{"formula": "wurtzite CdS (P6₃mc) in which 1.39% of the S sites hold Cl, a dopant density of 2.8×10²⁰ cm⁻³", "case": "neutral dopants in a periodic supercell, lattice constants fixed at the undoped r2SCAN+rVV10 values, without SOC", "xc": "TASK on r²SCAN geometries", "remark": "the same calculation in HSE06 missed its lab check", "calculated change in the band gap on doping (between the host-like band edges) [eV]": -0.031}
{"formula": "the gas-phase protolysis Ir(OH)3F3 + H2O → Ir(OH)4F2 + HF", "xc": "ωB97X-D3(BJ)", "Ir-F distance (reacting bond in the first reactant) [Å]": 1.89, "Ir-F Mayer bond order (reacting bond in the first reactant)": 0.78, "Hirshfeld charge on the Ir in the first reactant [e]": 0.76, "H-O distance (reacting bond in the second reactant) [Å]": 0.96, "H-O Mayer bond order (reacting bond in the second reactant)": 1.00}
{"formula": "a 6-atom W cluster on bare monoclinic ZrO2(-111)", "case": "lowest form found, unreacted with the surface", "xc": "HSE06+D3(BJ)//r²SCAN+rVV10", "remark": "the same calculation in r2SCAN+rVV10 missed its lab check; rests on an intact structure that is metastable against reacting with the surface", "binding energy per atom against isolated adatoms (positive if bound) [eV]": 2.91, "binding energy per atom against free atoms (positive if bound) [eV]": 5.35, "energy to split into adsorbed clusters of 4 and 2 atoms [eV]": 4.19}
{"formula": "Ga(CH₃)₃·(CH₃)₃CNH₂ adduct preceding gas-phase protolysis to Ga((CH₃)₃CNH)(CH₃)₂ and CH₄", "case": "total electron spin 0", "xc": "ωB97X-D3(BJ)", "H-C distance (bond that the reaction forms) [Å]": 2.88, "H-C Mayer bond order (bond that the reaction forms)": 0.00}
{"formula": "gallium monophosphide", "case": "v_P defect, total magnetic moment 1 μB for q = -2 and 0 μB for q = -3", "xc": "DFT-r2SCAN", "remark": "one charge is never the lowest (negative U); the same atoms are lower as another defect; such values missed their lab check", "relaxation energy (charge -2, from the geometry of charge -3) [eV]": 0.40, "Huang Rhys factor (charge -2, from the geometry of charge -3)": 34, "effective phonon energy (charge -2, along the -2/-3 configuration coordinate) [meV]": 11, "relaxation energy (charge -3, from the geometry of charge -2) [eV]": 0.38, "Huang Rhys factor (charge -3, from the geometry of charge -2)": 26, "effective phonon energy (charge -3, along the -2/-3 configuration coordinate) [meV]": 14}
{"formula": "hydroxylated anatase TiO2(001), with 4.7 terminal OH per nm²", "case": "surface Ti atom (bonded to 6 O; 1.5 Å below the adsorbate-free surface's top heavy atom; Ti-O 1.83 to 2.18 Å) beside intact adsorbed ZrCl4, coverage 0.78 per nm²", "xc": "HSE06 ΔSCF on r²SCAN+rVV10 geometries", "remark": "its lab check passed, but had no case like this; the real surface's full reconstruction is left out; its calibration, in a metal, may not carry over; less sure, as electrons probably drifted into a level that the hole pulls down; less sure for a transition metal in a compound", "core-level Ti 2p3/2 binding energy (from the vacuum level of the adsorbate-free surface, calibrated to one measured line) [eV]": 463.85}
{"formula": "gaseous La(iPr-fmd)3⁺", "case": "doublet, cation of: tris(N,N'-diisopropylformamidinato)lanthanum", "xc": "ωB97X-D3(BJ)", "shortest La-N distance (center to ligand) [Å]": 2.447, "longest La-N distance (center to ligand) [Å]": 2.703, "smallest N-La-N angle [degrees]": 49, "largest N-La-N angle [degrees]": 163}
{"formula": "[TeO(C₃H₃O₄)₂(OH)₃]⁻(aq)", "case": "octahedral, singlet, ligand bound by 2 carboxyl O, protonated at carboxyl O ×2; ligand, in any protonation state: malonate", "xc": "ωB97M-V/SMD//B3LYP-D4 with no outer waters", "intrinsic atomic orbital charge on Te [e]": 2.76, "mean intrinsic atomic orbital charge per malonate ligand [e]": -0.58, "mean intrinsic atomic orbital charge per hydroxide ligand [e]": -0.50, "intrinsic atomic orbital charge on the oxo ligand [e]": -1.11, "intrinsic atomic orbital charge on the most positive H [e]": 0.434}
{"formula": "isolated Al adatom on Au(100)", "xc": "transition-state theory on RPBE with r²SCAN+rVV10's prefactor", "remark": "the same calculation in r2SCAN+rVV10 missed its lab check on barriers; the prefactor is assumed, and may be tenfold off; only a scale, as the barrier is under 3 kT", "rate per path of exchange with a surface atom (25 °C) [s⁻¹]": 5.7e+12, "rate per path of exchange with a surface atom (100 °C) [s⁻¹]": 5.9e+12, "rate per path of exchange with a surface atom (250 °C) [s⁻¹]": 6.1e+12, "rate per path of exchange with a surface atom (400 °C) [s⁻¹]": 6.3e+12}
{"formula": "SiHI₂/Si-terminated NiSi₂(111) with an Cl precoverage of 8.7 nm⁻²", "case": "1.15 nm² surface supercell", "xc": "rev-vdW-DF2", "remark": "the surface itself rearranges; an adsorbed state may be short-lived", "shortest bond from adsorbate Si to surface Si [Å]": 2.52, "I-Si bond length within the adsorbate [Å]": 2.48, "Si-H bond length within the adsorbate [Å]": 1.49}
{"formula": "silylated α-cristobalite SiO₂(101) (OSiMe3 coverage 2.4 nm⁻², OH coverage 2.4 nm⁻²)", "case": "loss peak (mostly the antisymmetric C-H stretch of CH3 bonded to Si) in the infrared difference spectrum (after less before, reacting groups only, field normal to the surface, 20 cm-1 line width) of the step O-H* + HfCl4 → O-HfCl3* + HCl, 1.6 nm² supercell", "xc": "r²SCAN+rVV10", "remark": "not checked against measurements; one of several forms of this termination; the product may have lower forms", "infrared intensity lost (per cell, as that of one line of the same height) [km/mol]": 8.1}
{"formula": "tantalum monoarsenide", "sg": "#109", "case": "unsupported (001) film with a thickness of 1.17 nm, made, 8-atomic-layer asymmetric slab, ordered O adsorption on the Ta-terminated top side at 8.4 × 10¹⁴ atoms/cm², 300 K, conduction along the high-conductance in-plane <100> axis", "xc": "RPBE on rescaled r²SCAN geometries", "remark": "not checked against measurements; for the clean film: a lower magnetic state may have been missed", "ratio to the clean film's ballistic conductance (along the same crystal direction)": 1.14}
{"formula": "hydroxylated monoclinic HfO₂(001) with 7.6 bridging OH/nm²", "case": "reaction O-H* + Ta(NMe2)5 → O-Ta(NMe2)4* + HNMe2 (first ligand exchange), surface cell area 1.06 nm²", "xc": "transition-state theory on rev-vdW-DF2//r²SCAN+rVV10", "remark": "r2SCAN+rVV10 missed its lab check on barriers; crowded by its periodic images", "log10 of the rate constant of crossing the barrier in s⁻¹ (from the adsorbed state, 100 °C)": 8.9, "log10 of the rate constant of crossing the barrier in s⁻¹ (from the adsorbed state, 200 °C)": 9.6, "log10 of the rate constant of crossing the barrier in s⁻¹ (from the adsorbed state, 300 °C)": 10.0, "log10 of the rate constant of crossing the barrier in s⁻¹ (from the adsorbed state, 400 °C)": 10.3}
{"formula": "Hf on the Zn site at the 180° domain boundary on the (213̄0) plane in wurtzite ZnO", "case": "IDB* with kinks 2.5 u.c. apart, migration step = shift of the existing kinks, q = +2, A_wall = 89 Å² per defect", "xc": "r²SCAN on r²SCAN+rVV10 geometries", "remark": "not checked against measurements", "barrier for the same area of wall without the defect [eV]": 0.486}
{"formula": "aqueous half-reaction [TiOF(H2O)4]⁺ + e⁻ ⇌ [TiF(OH)2(H2O)3]", "xc": "PBE0-D3(BJ)/SMD//B3LYP-D4 with no outer waters and a literature proton hydration energy", "remark": "the same calculation in ωB97M-V/SMD missed its lab check; the method's mean absolute error on like measurements is 0.38 V", "standard reduction potential vs SHE [V]": -0.48}
{"formula": "reaction of adsorbed PtF₆ with adsorbed Si(CH₃)₃ to form adsorbed PtF₅ and SiF(CH₃)₃ on Pt(111)", "xc": "harmonic transition-state theory on rev-vdW-DF2", "remark": "this method missed its lab check on barriers; the saddle is only one stage's, and another may be higher; a lower minimum lies just before the saddle; DFT didn't follow the whole path", "log10 of the forward rate constant in s⁻¹ (200 °C, per site at unit coverages)": 6.2, "log10 of the forward rate constant in s⁻¹ (300 °C, per site at unit coverages)": 7.2, "log10 of the forward rate constant in s⁻¹ (400 °C, per site at unit coverages)": 8.0}
{"formula": "GaAs(110), with one OH on each top Ga and one H on each top As", "case": "etch step *Ga + *OH + HCl(g) → *Ga-Cl + H2O(g) (HCl turning OH into H2O), 1.35 nm² cell", "xc": "ωB97M-V//r²SCAN+rVV10", "remark": "not checked against measurements; a higher saddle may lie on the way; the saddle covers only a later part of the step; the surface is metastable, as it has a lower form", "activation barrier (from the start of the path) [eV]": 0.01, "transition-state energy (relative to the separated reactants) [eV]": -0.71, "overall barrier (largest rise from any state to a later one, desorption included) [eV]": 0.40}
{"formula": "zb-Al₀.₇₅Sc₀.₂₅N:Mg,Si with Mg on 8.33% and Si on 8.33% of cation sites", "case": "fully relaxed, single Al₂₈Sc₁₂Si₄Mg₄N₄₈ SQS", "xc": "DFT-r2SCAN", "remark": "the same calculation in HSE06 missed its lab check", "calculated band gap (counting any defect levels) [eV]": 2.83}
{"formula": "amorphous In-Ga-Zn oxide (In:Ga:Zn = 3:2:1)", "case": "O atom (bonded to 2 In and 1 Ga; 3.58 Å from the defect) at an O vacancy (charge +2; the missing O was bonded to 1 In and 2 Ga; nearest metals Ga at 1.7 Å, In at 2.4 Å, Ga at 2.9 Å, Ga at 3.0 Å and In at 3.4 Å)", "xc": "HSE06 on r²SCAN geometries", "remark": "such values missed their lab check; a learned potential made the glass; includes a lasting rearrangement of the glass", "quadrupole coupling C_Q of ¹⁷O [MHz]": 6.20}
{"formula": "molybdenum hemicarbide", "sg": "#60", "case": "migration of the Cl interstitial, ∥ [001], fastest axis", "xc": "RPBE + harmonic transition-state theory on rescaled r²SCAN geometries and vibrations", "remark": "not checked against measurements; the lowest interstitial has a host atom off its site, which may take a high barrier to reach; in the undisturbed crystal it would dissolve less, bind to vacancies more strongly and perhaps move faster; the small cell strains the saddle, raising its energy; one saddle of the network is mostly a move of host atoms, with an assumed prefactor; most of the impurity would be trapped at vacancies, so a measured diffusivity would be lower; reaching this path from the most stable site may cost more", "log10 of the diffusivity in m²/s (100 °C)": -15.3, "log10 of the diffusivity in m²/s (400 °C)": -11.6, "log10 of the diffusivity in m²/s (800 °C)": -9.9, "activation energy of diffusion (Arrhenius slope at 400 °C) [eV]": 0.62, "log10 of the diffusion prefactor D0 in m²/s (400 °C)": -7.0}
{"formula": "ZnO (P63mc) with Ge on 2.08% of the Zn sites (8.8×10²⁰ cm⁻³)", "case": "periodic array of neutral dopants, at the undoped r2SCAN lattice, site symmetry 3m, no spin-orbit coupling", "xc": "DFT-r2SCAN", "remark": "the same calculation in HSE06 missed its lab check", "rise of the absorption edge (undoped host with as many electrons in rigid bands) [eV]": 1.648, "optical effective mass (undoped host with as many electrons in rigid bands) [m_e]": 0.523, "unscreened plasma energy (undoped host with as many electrons in rigid bands) [eV]": 2.16}
{"formula": "reaction 73/5 CuAl(s) + Cu(P(CH3)3)(acac)(g) → 26/15 Cu9Al4(s) + 2/3 Al2O3(s) + 4/3 Al4C3(s) + AlP(s) + 4 CH4(g)", "case": "acac: acetylacetonate", "xc": "optB88-vdW//rev-vdW-DF2", "remark": "this method missed its lab check, putting depositions too far uphill", "electronic reaction energy [eV]": -11.42, "reaction free energy with each gas at 1 bar (200 °C) [eV]": -12.92, "reaction free energy with each gas at 1 bar (300 °C) [eV]": -13.16, "reaction free energy with each gas at 1 bar (400 °C) [eV]": -13.41}
{"formula": "free-standing wurtzite (P6_3mc) AlN(101̄0) slab with 6 cation layers", "case": "3×2 lateral cell (92 Å²), no adsorbates, 1 substitutional Sc at Al sites, dopants in the subsurface cation layer", "xc": "one-shot HSE06 on r²SCAN+rVV10 orbitals and geometries", "remark": "the same calculation in r2SCAN+rVV10 missed its lab check", "segregation energy from the film's middle (negative if favorable) [eV per Sc]": -0.118}
{"formula": "amorphous InGaZnO₄ with 6.9 OH/nm²", "case": "band of the Ga-O stretch of O bonded to Ga and Hf (mixed with the Hf-O stretch of O bonded to Ga and Hf; one mode per cell) at the reacting site after the step O-H* + HfCl4 → O-HfCl3* + HCl, 1.2 nm² supercell", "xc": "r²SCAN+rVV10", "remark": "not checked against measurements; one small patch, and a learned potential made the glass; the product may have lower forms", "infrared intensity (per cell, field normal to the surface) [km/mol]": 0.6}
{"formula": "amorphous oxide with a metal composition of In:Ga:Zn = 2:1:1", "case": "metal atom (of those within 4 Å) whose 1s level changes most at an O vacancy (charge +2)", "xc": "HSE06 on r²SCAN geometries", "remark": "such values missed their lab check; a learned potential made the glass; some sites aren't minima in HSE06; most sites include a lasting rearrangement of the glass", "size of the quadrupole coupling C_Q of ⁶⁷Zn (mean over 12 sites where that is Zn) [MHz]": 33.7, "size of the quadrupole coupling C_Q of ⁶⁷Zn (lowest of 12 sites where that is Zn) [MHz]": 17.8, "size of the quadrupole coupling C_Q of ⁶⁷Zn (highest of 12 sites where that is Zn) [MHz]": 60.6, "scatter (1σ) of the size of the quadrupole coupling C_Q of ⁶⁷Zn (over 12 sites where that is Zn) [MHz]": 14.0, "size of the quadrupole coupling C_Q of ⁶⁷Zn (mean over the 3 sites where it's bonded to 3 O) [MHz]": 54.1, "size of the quadrupole coupling C_Q of ⁶⁷Zn (mean over the 8 sites where it's bonded to 4 O) [MHz]": 27.7}
{"formula": "clean (101̄0) surface of AlN", "case": "C atom (bonded to H and 2 C) of intact adsorbed hexafluoroacetylacetone (enol), surface coverage 1.08 nm⁻²", "xc": "PBEsol ΔSCF on r²SCAN+rVV10 geometries", "remark": "not checked against measurements; at best metastable, as a reacted form is lower", "core-level C 1s binding-energy shift (relative to C bonded to H and 2 C in gaseous Hhfac) [eV]": -2.11}
{"formula": "gallium mononitride", "case": "Li_Ga–In_Ga center, charge 0, spin 1, about C1 symmetry, nucleus: Ga with 4 N at 1.91 to 1.96 Å, 1.96 Å from the atom with the most spin", "xc": "DD-PBE0 on HSE06 geometries", "quadrupole coupling eQVzz/h of ⁶⁹Ga [MHz]": 16.0, "net spin on the atom (in its Voronoi cell) [electrons]": -0.004}
{"formula": "amorphous Ga-Zn oxide (Ga:Zn = 1:2)", "case": "O atom (bonded to 4 Zn; 2.61 Å from the defect) at an O vacancy holding two H (charge +2; as one H on metal and a hydroxyl; the missing O was bonded to 4 Zn; nearest metals Zn at 1.8 Å, Zn at 1.9 Å, Zn at 2.1 Å, Zn at 2.4 Å and Zn at 3.4 Å)", "xc": "HSE06 on r²SCAN geometries", "remark": "such values missed their lab check; a learned potential made the glass", "quadrupole coupling C_Q of ¹⁷O [MHz]": -3.13}
{"formula": "bare Cu2O(111)", "case": "surface Cu atom (bonded to O, and to Cl of the adsorbate; 0.5 Å below the adsorbate-free surface's top heavy atom) beside reacted AlMe2Cl (split into CH3AlCl (on Cu and O) and CH3O (with O from the slab, with no bond to the surface)), coverage 0.81 per nm²", "xc": "r²SCAN ΔSCF on r²SCAN+rVV10 geometries", "remark": "its lab check passed, but had no case like this; another termination may be more stable; the surface is metastable, as it has a lower form; its calibration, in a metal, may not carry over; other products may be lower; less sure for a transition metal in a compound", "core-level Cu 2p3/2 binding energy (from the vacuum level of the adsorbate-free surface, calibrated to one measured line) [eV]": 937.90}
{"formula": "nitrogen vacancy near the a-Al₂O₃/a-Si₃N₄ interface", "case": "distance to interface 2 = 1.8 Å, in a-Si₃N₄, Si coordination number 3", "xc": "DFT-HSE06", "remark": "one site in one model; the glass itself may hold the carrier; this method missed its lab check; includes rebonding", "mass-weighted displacement ΔQ between the charge states (+3/+1) [amu^½ Å]": 6.7}
{"formula": "diffusion of the pair of substitutional Cl and a vacancy on Ni sites along the Σ5 (310)[001] symmetric tilt grain boundary in CsCl-type NiAl", "xc": "DFT-PBEsol", "remark": "not checked against measurements", "segregation energy from the same defect in bulk NiAl (negative if bound) [eV]": -2.13}
{"formula": "SiCl₂/Si-terminated Mo₃Si(110) with an C precoverage of 8.9 nm⁻²", "case": "1.35 nm² surface supercell", "xc": "RPBE//rev-vdW-DF2", "remark": "the same calculation in rev-vdW-DF2 missed its lab check on clean surfaces; the surface itself rearranges; an adsorbed state may be short-lived; may include a further rebuilding of the surface", "adsorption energy (negative if bound) [eV]": -1.06, "change in adsorption energy from the clean surface (positive if weaker) [eV]": 0.59}